With rMS-RPBEl, we obtain for NbMoO5 (space group Pmma, No. 51) a theoretical energy band gap of 0.00 eV. With r2SCAN, we obtain for Li2MnSnSe4 (space group I-4, No. 82) ((110) in-plane biaxial strain of +3%) a mean atomic volume of 26.4 A^3/atom. Calculations on urea (CH4N2O) (space group P-421m) (at 2 GPa) with MGGAC yield a CBM effective mass of 0.75 m_0. With r2SCAN, we obtain for HfRh5 (space group Cmmm, No. 65) ((100) in-plane biaxial strain of +3%) a mean atomic volume of 15.0 A^3/atom. With SCAN, we obtain for Pd2Pt2Al (space group I4/mmm, No. 139) (lattice parameters set to Pd2Au2Al values) a mean density of states in a window of roughly ±0.2 eV centred on EF of 1.053 states/eV per atom. Calculations on Sc3RhCo2Ge3 (space group Amm2, No. 38) with r2SCAN yield a ΔHf of -0.79 eV atom⁻¹. Calculations on HfZr2Co9 (space group R-3m, No. 166) with r2SCAN yield an a-axis length of 4.725 Å, a cell length c of 23.50 Å, a theoretical density of 9.772 g/cm³, a mean nearest-neighbor separation of 2.444 Å, a shortest center-to-vertex distance in the Hf coordination polyhedron of 2.728 Å and a d_max from Hf to its first coordination shell of 3.240 Å. Calculations on Ti5BSn3 (space group P63/mcm) with SevenNet-0 (machine-learned potential) yield a G_VRH of 46.91 GPa, a polycrystalline Young's modulus (Hill) of 123.8 GPa, a c11 of 178.7 GPa, a c12 of 87.56 GPa, a c13 of 83.97 GPa and a c33 of 161.9 GPa. With GLLB-SC, we obtain for CaInAlSe4 (space group I-4, No. 82) ((100) in-plane biaxial strain of -1%) a theoretical minimum vertical band gap of 4.302 eV. With r2SCAN, we obtain for MgSc2Se2Te2 (space group C2) a ΔHf of -1.35 eV atom⁻¹. With HSE06, we obtain for CdZn5S6 (space group R3, No. 146) (+4.5% axial strain in the [11-20] direction) a mean atomic volume of 21.2 A^3/atom. With HSE06+D3, we obtain for CO2 (space group Pbcn, No. 60) (at p = 0.5 GPa) a theoretical minimum vertical band gap of 8.384 eV. With PBEsol, we obtain for In6P2AsSb3 (space group P3m1, No. 156) a theoretical energy band gap of 0.00 eV. With vdW-DF2, we obtain for CuMnO2 (space group P-1, No. 2) (+2% axial strain in the [100] direction) a CBM effective mass of 1.13 m_0. With optB88-vdW, we obtain for Ni6Pd2Sn3Sb (space group Pmm2, No. 25) a mean density of states in a window of roughly ±0.4 eV centred on EF of 0.658 states/eV per atom. Calculations on Ir7Ni3 (space group C2/m, No. 12) ((001) in-plane biaxial strain of +1.5%) with PBEsol yield a mean atomic volume of 13.4 A^3/atom.